Calculated properties

Rh2TiIn (space group I4/mmm), (100) surface by r²SCAN -> WF 4.3 eV
Mn2Ni3Si (space group P63/mmc), (10-12) surface by r²SCAN -> WF 4.2 eV
CsKAl6O4N4 (space group I-42d), (110)-oriented surface by r2SCAN+rVV10 -> WF 2.4 eV
ZnGe2Te (space group P-3m1), (01-12) surface by r²SCAN -> WF 5.0 eV
Fe2Co3 (space group I4/mmm), (110)-oriented surface by r²SCAN -> WF 4.9 eV
K2Na13 (space group P42/mnm), (101) surface by r²SCAN -> WF 2.5 eV
V6TcRh (space group I4/mmm), (105)-oriented surface by r²SCAN -> WF 3.9 eV
Mg6AgGa3 (space group P21/m), (10-2) surface by r²SCAN -> WF 4.0 eV
ScMgPt2 (space group Fm-3m), (110) surface by r²SCAN -> WF 4.0 eV
Cs3Al12O4N10 (space group P-42m), (001)-oriented surface by r2SCAN+rVV10 -> WF 2.1 eV
ThCu2Si2 (space group I4/mmm), (116)-oriented surface by r²SCAN -> WF 3.9 eV
HfTi2Ni2 (space group C2/m), (20-1)-oriented surface, spin-unpolarized by r²SCAN -> WF 3.4 eV
Li8Mg (space group I4/mmm), (301)-oriented surface by r²SCAN -> WF 3.3 eV
Sr4Ti4CN7 (space group P-42m), (001)-oriented surface by r²SCAN -> WF 2.5 eV
AcNi2As2 (space group I4/mmm), (101)-oriented surface, spin-unpolarized by r²SCAN -> WF 3.9 eV
Zr2Ta2C3 (space group C2/m), (201)-oriented surface by r²SCAN -> WF 3.7 eV
Sc4AlZrN4 (space group P63/mmc), (10-18)-oriented surface by r2SCAN+rVV10 -> WF 3.2 eV
KLa3Te4 (space group I4/mmm), (101)-oriented surface by r2SCAN+rVV10 -> WF 2.6 eV
Ti2Mo2N5 (space group C2/m), (001)-oriented surface by r²SCAN -> WF 3.9 eV
ZrAu (space group P4/nmm), (001)-oriented surface by r²SCAN -> WF 4.7 eV
HfPt5Al (space group P4/mmm), (113)-oriented surface by r²SCAN -> WF 5.0 eV
ZrAgZn (space group P63/mmc), (10-10) surface by r²SCAN -> WF 4.8 eV
YMn2B2C (space group I4/mmm), (112)-oriented surface by r²SCAN -> WF 3.9 eV
Sr2Pd2In (space group C2/c), (100)-oriented surface by r2SCAN+rVV10 -> WF 2.8 eV